Simulation summary

We ran HSE06 on Fr3Be2F8 (R-3m) and found that its calculated energy gap is 0.0 eV.
When CrPtLi4O6 (C2) is calculated with HSE06, the calculated energy gap is 1.8 eV.
When MnTiO3 (Cmcm) is calculated with r2SCAN+U, the calculated energy gap is 2.2 eV.
We ran HSE06 on FeNaRb2OF5 (I4mm) and found that its calculated energy gap is 3.6 eV.
We ran r²SCAN on Sc2ZnIn (P4/mmm) and found that its calculated energy gap is 0.0 eV.
When CrCu2Te3 (C2/m) is calculated with HSE06, the calculated energy gap is 0.0 eV.
When PaIn2NaTe4 (P2/m) is calculated with HSE06, the calculated energy gap is 0.0 eV.
We ran r2SCAN+rVV10 on CuLa6Te2 (P-62m) and found that its calculated energy gap is 0.0 eV.
We ran HSE06 on BaCa2SbP (P4mm) and found that its calculated energy gap is 2.2 eV.
When Li2GaAlO4 (Pmn21) is calculated with HSE06, the calculated energy gap is 5.7 eV.
When RuAg3Cl8 (R-3m) is calculated with HSE06, the calculated energy gap is 0.1 eV.
When C5H6N2O2S (P-1) is calculated with HSE06, the calculated energy gap is 4.9 eV.
When Tl(H2)(SH) (Pmc21) is calculated with HSE06, the calculated energy gap is 2.8 eV.
When CdTlBr2Cl (P4/mmm) is calculated with HSE06, the calculated energy gap is 2.4 eV.
We ran HSE06 on GaInLi2Se4 (I-4) and found that its calculated energy gap is 2.9 eV.
We ran HSE06 on C18H21O6P (P1) and found that its calculated energy gap is 5.0 eV.
We ran HSE06 on C16H14N2O3S2 (P-1) and found that its calculated energy gap is 3.5 eV.
We ran HSE06 on Ba2SbAt (R-3m) and found that its calculated energy gap is 1.6 eV.
When HgRbGeSe3 (C2/m) is calculated with r2SCAN+rVV10, the calculated energy gap is 1.2 eV.
We ran GW (G0W0@HSE06) on Zn4CsAs3 (P4/mmm) and found that its calculated energy gap is 0.9 eV.
We ran HSE06 on AlBa3O4F (Pnma) and found that its calculated energy gap is 5.8 eV.
We ran r²SCAN on Ga8Au3Y3 (C2/m) and found that its calculated energy gap is 0.0 eV.
When InBaCsF6 (Imma) is calculated with r²SCAN, the calculated energy gap is 5.3 eV.
When Cr2AsN (Pmmn) is calculated with HSE06, the calculated energy gap is 0.2 eV.
When TaMn2Se6 (C2/m) is calculated with HSE06, the calculated energy gap is 0.0 eV.
When Co4Nb4Si7 (I4/mmm) is calculated with r²SCAN, the calculated energy gap is 0.0 eV.
When Rh4Ce4Si3 (C2/c) is calculated with HSE06, the calculated energy gap is 0.0 eV.
When Bi3Pt4Ba2Sb (P-4m2) is calculated with HSE06, the calculated energy gap is 0.0 eV.
We ran HSE06 on NbTl2Br4Cl2 (C2/m) and found that its calculated energy gap is 1.6 eV.
We ran r2SCAN+rVV10 on C7H4EuO5P (Pna2_1) and found that its calculated energy gap is 0.1 eV.
We ran HSE06 on iridium(III) fluoride (C2/m) and found that its calculated energy gap is 3.7 eV.
When AgBaAsSe3 (C2/m) is calculated with HSE06, the calculated energy gap is 1.3 eV.